DFT results

Task: estimate the ωB97M-V/SMD//B3LYP-D4 result for the H<sub>3</sub>PO<sub>4</sub>-promoted hydrolytic cleavage of the Si(NH<sub>2</sub>)<sub>2</sub>-NH bond (Si–N) in cyclic Si(NH<sub>2</sub>)<sub>2</sub>NH(SiH<sub>2</sub>NH)<sub>3</sub> (a cluster model for silicon nitride) in water (3 further explicit waters, etchant at 1 mol/L, associative path) (remark: this method missed its lab check).
Answer: electronic energy ΔE of the third reaction intermediate (adduct) measured from the separated reactants -116.1 kJ mol⁻¹, ΔE<sub>el</sub>(TS4, H transfer) vs. separated reactants -106.7 kJ mol⁻¹, relative electronic energy of intermediate 4 (adduct, separated reactants = 0) -114.1 kJ mol⁻¹, relative electronic energy of the Si–O bond-breaking transition state TS5 (separated reactants as zero) -84.4 kJ mol⁻¹, electronic energy of INT5 (adduct) relative to the isolated reactants -150.7 kJ mol⁻¹ and electronic energy of the sixth transition state relative to the separated reactants (H transfer) -107.5 kJ/mol

Q: What does ωB97M-V/SMD//B3LYP-D4 give for H<sub>3</sub>PO<sub>4</sub> attack on a SiF<sub>3</sub>-OSiH<sub>3</sub> cluster representing SiO<sub>2</sub> with Si–O bond rupture in aqueous medium (2 further explicit waters, etchant at 1 mol/L, associative path) (remark: this method missed its lab check)?
A: The electronic energy ΔE of the third reaction intermediate (adduct) measured from the separated reactants is -46.7 kJ mol⁻¹, the ΔE<sub>el</sub>(TS4, H transfer) vs. separated reactants is -23.7 kJ mol⁻¹, the relative electronic energy of intermediate 4 (adduct, separated reactants = 0) is -25.4 kJ mol⁻¹, the relative electronic energy of the Si–O bond-breaking transition state TS5 (separated reactants as zero) is -10.3 kJ mol⁻¹ and the electronic energy of the post-reaction complex with respect to the separated reactants is -28.9 kJ mol⁻¹.

Q: What does ωB97M-V/SMD//B3LYP-D4 give for aqueous-phase scission of the Si-N linkage of the cluster Si(NH<sub>2</sub>)F<sub>2</sub>-NHSiH<sub>3</sub> (model for Si3N4) by HO<sub>2</sub>⁻, keeping the anion's O-O bond unbroken (3 further explicit waters, etchant at 1 mol/L, associative path) (remark: this method missed its lab check)?
A: The electronic energy ΔE of the third reaction intermediate (adduct) measured from the separated reactants is -125.2 kJ mol⁻¹, the ΔE<sub>el</sub>(TS4, H transfer) vs. separated reactants is -93.9 kJ mol⁻¹, the relative electronic energy of intermediate 4 (adduct, separated reactants = 0) is -121.5 kJ mol⁻¹, the relative electronic energy of the Si–N bond-breaking transition state TS5 (separated reactants as zero) is -86.8 kJ mol⁻¹ and the electronic energy of the post-reaction complex with respect to the separated reactants is -121.4 kJ mol⁻¹.

Q: What does ωB97M-V/SMD//B3LYP-D4 give for the aqueous cleavage of the Si-N bond of Si(NH2)(OH)2-N(SiH3)2 (a cluster model of silicon nitride) by H2F3⁻ (3 further explicit waters, etchant at 1 mol/L, associative path) (remark: this method missed its lab check)?
A: The electronic energy ΔE of the third reaction intermediate (adduct) measured from the separated reactants is -132.2 kJ mol⁻¹, the electronic energy of TS4 (Si–N bond cleavage) relative to the separated reactants is -129.3 kJ mol⁻¹ and the electronic energy of the post-reaction complex with respect to the separated reactants is -156.6 kJ mol⁻¹.